Calculated properties

crystal  space group  method  result
cubic cesium lead bromide  No. 221  WC  electron effective mass 0.19 m₀
V2Cu  P-3m1  PET-OMat-S (machine-learned potential)  lowest q = 0 optical phonon frequency ν$_{opt}$ (minus sign if imaginary) 83.75 1/cm